vdW-DF-cx predicts that platinum palladium silicide (PtPdSi₂) in Pmn2₁ has a calculated band gap of 0.00 eV.
r2SCAN+rVV10 gives a (0001) slab of HfNi₃ intermetallic in R-3m (19.0 Å thick film) a calculated band gap of 0.00 eV.
PBE gives hafnium zirconium boride (HfZrB₄) in Immm a calculated band gap of 0.00 eV.
HSEsol gives a sheet of Ga4TeSe3 in P2/m (2 layers) a calculated band gap of 1.90 eV.